Computed values

At the PBEsol level, Mn₁₄FeSn in Amm2, no. 38 (remark: doubtful) shows a magnetization M of 0.11 μ_B/atom.
According to PBEsol, Zr₅Al₃ in I4/mcm, no. 140 (-2.25% uniaxial strain along [001], other dimensions held) (remark: doubtful: the average over energy may be far from the value at the Fermi level itself, and can even change the other way) has a mean density of states in a window of roughly ±0.4 eV centred on EF of 1.087 states/eV per atom.
At the PBEsol level, MgB₄ in Pnma, no. 62 shows an electron effective mass m* of 0.45 mₑ.
At the HSE06 level, GaAl4BP6 in Cm shows a theoretical direct band gap of 1.894 eV and a directional harmonic mean hole mass ⟨1/mh*⟩⁻¹ of 0.384 mₑ.
According to PBEsol, Bi₄Sb₃Se in Pm, no. 6 has a compression modulus of 42 GPa.
At the SevenNet-0 (machine-learned potential) level, Ga₅Al₂P₃Sb₄ in R3m, no. 160 shows an atomic volume of 25.7 Å³/atom.
According to rev-vdW-DF2, Ag₂MgGeSe₃Te in Cm, no. 8 (remark: doubtful: it includes the strain energy of another functional's geometry) has an enthalpy of formation of -0.35 eV/atom.
According to r2SCAN, Au4AgSb in Cmmm has an atomic volume of 18.9 Å³/atom.
According to vdW-DF-C09, LiCdCl₃ in Cmc2₁, no. 36 has a theoretical band gap of 3.18 eV.
At the HSE06 level, Al2SnGeO7 in Cm shows a calculated density of 4.684 g/cm³, a mean nearest-neighbour distance of 1.781 Å, a unit-cell edge length a of 6.579 Å, a unit cell dimension b of 7.764 Å, a c of 5.280 Å and a conventional unit-cell parameter β of 110.1 °.
According to PBEsol, Zr5Mn4Ru in P4/mmm (remark: doubtful) has a magnetization M of 0.23 μ_B/atom.
At the MACE-MPA-0 (machine-learned potential) level, Mg2La3AlO8 in Amm2 shows a lowest optical phonon frequency at Γ (imaginary shown as negative) of -272.2 cm⁻¹.
According to PBEsol, Ti2Au2AlIn in P-4m2 (remark: doubtful) has a direction-averaged optical dielectric constant of 26.43 and an orientationally averaged refractive index in the long-wavelength limit of 5.141.
According to SevenNet-0 (machine-learned potential), Au₃AgIn₃Sn₂ in C222₁, no. 20 has a GH of 6.16 GPa, an isotropic Young's modulus in the Voigt–Reuss–Hill (VRH) scheme of 17.80 GPa, an isotropic Poisson ratio (VRH) of 0.445, a longitudinal wave velocity of the polycrystalline aggregate of 2.544 km/s, a speed of sound (shear waves, polycrystal) of 0.802 km/s and a Debye characteristic temperature from elastic data of 93.42 K.
According to HSE06, LaAgSeSO₈ in P3m1, no. 156 (+2.4% biaxial strain in the (0001) plane) has a (0001) out-of-plane strain of -2.404 %.
According to PET-MAD-S 1.6 (machine-learned potential), B₃AlP₃As in Pmm2, no. 25 has an enthalpy of formation of -0.30 eV/atom.